First-principles data

Task: estimate the r2SCAN meta-GGA result for CaLaAuCd intermetallic in F-43m, no. 216.
Answer: E_form -0.6 eV atom⁻¹

Task: estimate the DFT-LDA result for ScRhIn5 intermetallic in P4/mmm, no. 123 (under uniaxial strain of +1% in the [100] direction).
Answer: density of states N(E) averaged over approximately E_F ± 0.2 eV 0.358 states/eV per atom

Q: What does HSE06+D3(BJ) give for the neodymium selenide NdSe3 in Cmcm, no. 63 (cell parameters taken from NdTe3)?
A: The total magnetic moment per atom is 0.7 μ_B/atom.

Task: estimate the GAM result for Ga3In2P4Sb in Cm, no. 8 (uniaxial [010] strain of +2.4%, laterally clamped).
Answer: harmonic average of the effective mass of holes over crystal directions 0.177 m_0

Task: estimate the HSE06 hybrid DFT result for the titanium platinum cobalt germanide TiPt2CoGe2 in P-6m2, no. 187.
Answer: density of states N(E) averaged over approximately E_F ± 0.2 eV 0.361 states/eV per atom, spin polarisation near the Fermi level 7.41 % and maximum local spin moment 1.932 μ_B

Q: What does PET-OMat-S (machine-learned potential) give for the strontium palladium selenide SrPdSe in I4_1md, no. 109?
A: The V/N is 24 Å³/atom.

Task: estimate the r2SCAN-L result for Al3Y3AgCuHg in P-6.
Answer: calculated band gap 0.0 eV

Task: estimate the DFT (PBEsol) result for In2GaBP4 in P1.
Answer: E − E(Pmm2 ordering) -11.80 meV per atom

Q: What does r2SCAN meta-GGA give for Pb2In4AgLiSr2 in Amm2, no. 38?
A: The density of states N(E) averaged over approximately E_F ± 0.2 eV is 0.176 states/eV per atom.

Task: estimate the PET-OMat-S (machine-learned potential) result for ZnBe3STe3 in R3m, no. 160.
Answer: G_Hill 36.04 GPa, polycrystalline Young's modulus (Hill) 89.28 GPa, C11 109.0 GPa, C12 31.64 GPa, C13 27.99 GPa and C33 119.0 GPa

Task: estimate the SCAN+rVV10 result for V3Co7 intermetallic in C2/m, no. 12 ((100) in-plane biaxial strain of +1%).
Answer: density of states N(E) averaged over approximately E_F ± 0.2 eV 0.839 states/eV per atom

Q: What does GAM give for the strontium nickel manganese germanide SrNiMnGe2 in I-4m2, no. 119 ((110) in-plane biaxial strain of -1.5%) (remark: doubtful)?
A: The V/N is 19 Å³/atom.

Q: What does r2SCAN+D3(BJ) give for ordered SnS1.2Te0.8 in P3m1, no. 156?
A: The density of states N(E) averaged over approximately E_F ± 0.4 eV is 0.241 states/eV per atom.

Task: estimate the r2SCAN meta-GGA result for SnSb2O6 in C2/c (-2.4% biaxial strain in the (001) plane).
Answer: lattice constant a 16.78 Å, b-axis length 4.735 Å, unit-cell parameter c 5.614 Å, ρ 6.823 g/cm³, mean nearest-neighbour distance 1.961 Å and maximum distance from O to its first-shell neighbors 2.090 Å

Q: What does DFT (PBEsol) give for Sr2IrInO6 in C2/m?
A: The lattice constant a is 9.782 Å, the b-axis length is 5.650 Å, the unit-cell parameter c is 5.780 Å, the ρ is 7.348 g/cm³, the mean nearest-neighbour distance is 2.087 Å and the cell angle beta (conventional cell) is 125.1 degrees.

Task: estimate the mBEEF result for Hf3ScC2O2 in P3m1, no. 156.
Answer: V/N 12 Å³/atom